Computed values

According to HSE, a Pd interstitial in cubic ordered In₀.₂₅Al₀.₇₅P (P4̄3m) (chemically ordered alloy) (remark: a lower state may be missing; this method missed its lab check on levels) has a ZPL of the conduction-band-to-defect transition (initial charge state +1) of 2.25 eV, a reorganisation energy λ for electron capture by a centre of charge +1 of 0.26 eV, a mean phonon energy Eph for capture of an electron by the +1 charge state of 33 meV, a lower bound to the Huang-Rhys S factor for electron capture at a centre in charge state +1 of 7.9, a classical barrier for nonradiative electron capture in the +1 charge state of 3.82 eV and a photoluminescence peak energy for radiative recombination of a conduction-band electron with the defect in charge state +1 of 1.99 eV.
At the r²SCAN+rVV10 with HSE06 band edges + a polaron self-interaction correction level, Sb on Cd's site in zinc-blende CdTe (F-43m) shows a zero-phonon line for hole capture in charge state 0 of 1.19 eV, a lattice reorganization energy λ (h⁺ capture, initial q = 0) of 0.52 eV, an average phonon energy for hole capture in charge state 0 of 10 meV, a lower limit of the Huang-Rhys parameter for hole capture at q = 0 of 54.6, a classical energy barrier for hole capture by multiphonon emission at charge 0 of 0.22 eV and a photoluminescence linewidth at 300 K for recombination of a valence-band hole with the defect in charge state 0 of 0.39 eV.
According to HSE, Mn on Ta's site in ferroelectric LiTaO3 (R3c) (remark: a less sure level; this method missed its lab check on levels) has a zero-phonon line for hole capture in charge state -2 of 2.87 eV, a lattice reorganization energy λ (h⁺ capture, initial q = -2) of 1.26 eV, an average phonon energy for hole capture in charge state -2 of 78 meV, a lower limit of the Huang-Rhys parameter for hole capture at q = -2 of 16.1, a classical energy barrier for hole capture by multiphonon emission at charge -2 of 0.52 eV and a vertical emission energy for radiative hole capture by the -2 state of 1.61 eV.
According to r²SCAN with HSE06 band edges, a Ni interstitial in alpha-quartz GeO₂ (remark: a lower state may be missing; an unsure finite-size correction) has a zero-phonon line for hole capture in charge state +1 of 3.03 eV, a lattice reorganization energy λ (h⁺ capture, initial q = +1) of 1.33 eV, an average phonon energy for hole capture in charge state +1 of 51 meV, a lower limit of the Huang-Rhys parameter for hole capture at q = +1 of 26.0, a classical energy barrier for hole capture by multiphonon emission at charge +1 of 0.54 eV and a photoluminescence linewidth at 300 K for recombination of a valence-band hole with the defect in charge state +1 of 0.71 eV.
According to HSE, Pd on the Zn site in cubic ZnTe (F4̄3m) has a ZPL of the conduction-band-to-defect transition (initial charge state 0) of 1.56 eV, a reorganisation energy λ for electron capture by a centre of charge 0 of 0.19 eV, a mean phonon energy Eph for capture of an electron by the 0 charge state of 17 meV, a lower bound to the Huang-Rhys S factor for electron capture at a centre in charge state 0 of 11.1, a classical barrier for nonradiative electron capture in the 0 charge state of 2.43 eV and a photoluminescence peak energy for radiative recombination of a conduction-band electron with the defect in charge state 0 of 1.36 eV.
According to r²SCAN with HSE06 band edges, a Mo interstitial in rutile TiO₂ (remark: a lower state may be missing; an unsure finite-size correction; the guest may have taken a host atom's site) has a zero-phonon line for hole capture in charge state +4 of 2.25 eV, a lattice reorganization energy λ (h⁺ capture, initial q = +4) of 0.72 eV, an average phonon energy for hole capture in charge state +4 of 73 meV, a lower limit of the Huang-Rhys parameter for hole capture at q = +4 of 9.9, a classical energy barrier for hole capture by multiphonon emission at charge +4 of 0.81 eV and a photoluminescence linewidth at 300 K for recombination of a valence-band hole with the defect in charge state +4 of 0.57 eV.
According to HSE, interstitial Pd in wurtzite CdS (P63mc) (remark: a lower state may be missing; this method missed its lab check on levels) has a ZPL of the conduction-band-to-defect transition (initial charge state +1) of 1.38 eV, a reorganisation energy λ for electron capture by a centre of charge +1 of 0.44 eV, a mean phonon energy Eph for capture of an electron by the +1 charge state of 26 meV, a lower bound to the Huang-Rhys S factor for electron capture at a centre in charge state +1 of 17.0, a classical barrier for nonradiative electron capture in the +1 charge state of 0.51 eV and a photoluminescence peak energy for radiative recombination of a conduction-band electron with the defect in charge state +1 of 0.94 eV.
According to HSE, Pd on the Al site in cubic ordered Ga₀.₂₅Al₀.₇₅P (P4̄3m) (chemically ordered alloy) has a ZPL of the conduction-band-to-defect transition (initial charge state 0) of 1.24 eV, a reorganisation energy λ for electron capture by a centre of charge 0 of 0.20 eV, a mean phonon energy Eph for capture of an electron by the 0 charge state of 36 meV, a lower bound to the Huang-Rhys S factor for electron capture at a centre in charge state 0 of 5.7, a classical barrier for nonradiative electron capture in the 0 charge state of 1.31 eV and a photoluminescence peak energy for radiative recombination of a conduction-band electron with the defect in charge state 0 of 1.04 eV.
According to r²SCAN with HSE06 band edges, Cd on Ta's site in Ta3N5 (Cmcm) (on the 8f site with 6 N neighbours at a mean 2.09 Å) has a zero-phonon line for hole capture in charge state +2 of 1.26 eV, a lattice reorganization energy λ (h⁺ capture, initial q = +2) of 0.57 eV, an average phonon energy for hole capture in charge state +2 of 129 meV, a classical energy barrier for hole capture by multiphonon emission at charge +2 of 0.21 eV and a photoluminescence linewidth at 300 K for recombination of a valence-band hole with the defect in charge state +2 of 0.64 eV.
At the r²SCAN with HSE06 band edges level, Sn on the Zn site in cubic ordered Mg₀.₁₂₅Zn₀.₈₇₅Se (F4̄3m) (ordered compound, not a random alloy, Wyckoff site 4b, 4 × Se at d_avg = 2.47 Å) shows a ZPL of the conduction-band-to-defect transition (initial charge state +2) of 1.40 eV, a reorganisation energy λ for electron capture by a centre of charge +2 of 0.57 eV, a mean phonon energy Eph for capture of an electron by the +2 charge state of 23 meV, a lower bound to the Huang-Rhys S factor for electron capture at a centre in charge state +2 of 24.7, a classical barrier for nonradiative electron capture in the +2 charge state of 0.30 eV and a PL FWHM (300 K, electron capture, initial charge +2) of 0.42 eV.
At the HSE level, a Ni interstitial in tetragonal perovskite BaTiO₃ (remark: the perfect host is probably unstable at 0 K; a lower state may be missing; this method missed its lab check on levels) shows a ZPL of the conduction-band-to-defect transition (initial charge state +3) of 2.70 eV, a reorganisation energy λ for electron capture by a centre of charge +3 of 0.91 eV, a mean phonon energy Eph for capture of an electron by the +3 charge state of 73 meV, a lower bound to the Huang-Rhys S factor for electron capture at a centre in charge state +3 of 12.5, a classical barrier for nonradiative electron capture in the +3 charge state of 0.88 eV and a photoluminescence peak energy for radiative recombination of a conduction-band electron with the defect in charge state +3 of 1.79 eV.
At the DD-RSH-CAM level, W on the La site in rhombohedral LaAlO₃ shows a zero-phonon line for hole capture in charge state 0 of 4.48 eV, a lattice reorganization energy λ (h⁺ capture, initial q = 0) of 2.13 eV, an average phonon energy for hole capture in charge state 0 of 45 meV, a lower limit of the Huang-Rhys parameter for hole capture at q = 0 of 46.8, a classical energy barrier for hole capture by multiphonon emission at charge 0 of 0.65 eV and a vertical emission energy for radiative hole capture by the 0 state of 2.35 eV.